1. monoclinic ZrO2 (space group P2_1/c), vacancy–vacancy complex (V_O–V_O), charge +1, spin 1/2, on the O site with 4 Zr at a mean 2.21 Å and the O site with 3 Zr at a mean 2.09 Å, about C1 symmetry, nucleus: Zr with 7 O at 2.06 to 2.27 Å, 3.41 Å from the atom with the most spin: HSE06 hybrid DFT (remark: hardly checked against measurements for such a metal; the orbital term is left out, and may be large; the isotropic part lacks core polarization) ⁹¹Zr dipolar hyperfine term T (A∥ = a_iso + 2T) -0.37 MHz
2. β-Si3N4(0001) slab terminated by 6.0 NH2 and 6.0 NH per square nanometer of surface, Br atom (in Br3Hf; bonded to Hf; accepting an H bond from N; one of 3 alike) of the adsorbed product of the step N-H* + HfBr4 → N-HfBr3* + HBr, coverage 0.67 per nm²: r²SCAN ΔSCF on r²SCAN+rVV10 geometries (remark: not checked against measurements; the product may have lower forms) Br 3d5/2 core-level shift (CLS) from the line of Br bound to Hf in gas-phase HfBr4 -4.13 eV, Br 3d5/2 BE shift, initial-state part (reference: Br bonded to Hf in gas-phase HfBr4) -3.14 eV, final-state contribution to the Br 3d5/2 core-level shift relative to Br bonded to Hf in gas-phase HfBr4 -0.99 eV
3. unimolecular decomposition of MoO2FCl(g) to MoOFCl(g) and O(g): ωB97M-V//ωB97X-D3(BJ) (remark: not checked against measurements; unsure, as CCSD(T) disagrees) bond dissociation energy D_0 5.88 eV
4. reaction 8/3 MoSi2(s) + Mo(CO)6(g) → 3 SiO2(s) + 11/3 MoC(s) + 7/3 SiC(s): rev-vdW-DF2 (remark: this method missed its lab check, putting depositions too far uphill) ΔE_el for the reaction -16.04 eV, reaction free energy at 200 °C with each gas at 1 bar -13.98 eV, reaction free energy at 300 °C with each gas at 1 bar -13.54 eV, reaction free energy at 400 °C with each gas at 1 bar -13.11 eV
5. Ti-doped (10-11)[1-210] symmetric tilt GB in hcp Ru, substituting for Ru 2.3 Å from the boundary plane, one solute atom per 0.66 nm²: r2SCAN meta-GGA (remark: this method missed its lab check) energy of the segregated solute minus that of the solute on a substitutional site in bulk Ru -0.12 eV
6. the gas-phase reaction HfCp2Cl2 + Si(OH)(CH3)(OSiH3)2 → Hf(OSi(CH3)(OSiH3)2)CpCl2 + CpH, second reactant: a molecular model of a silanol beside a methyl; surface modeled: a low-k organosilicate: PW6B95-D3(BJ)//ωB97X-D3(BJ) (remark: not checked against measurements) enthalpy barrier at 298 K with respect to the free reactants on the singlet potential energy surface 42.5 kJ mol⁻¹
7. the gas-phase reaction GeH3(SH) → GeH3 + SH: a collision-limit estimate on r²SCAN-D4//PBE0-D3(BJ) (remark: not checked against measurements) log₁₀ of the upper-bound high-pressure-limit rate coefficient in s⁻¹ at 200 °C -17.5, log₁₀ of the upper-bound high-pressure-limit rate coefficient in s⁻¹ at 300 °C -11.5, log₁₀ of the upper-bound high-pressure-limit rate coefficient in s⁻¹ at 400 °C -7.3
8. gaseous GeCl2(NEt2), name: dichloro(diethylamido)germanium: ωB97M-V without VV10//ωB97X-D3(BJ) dipole moment μ 3.86 D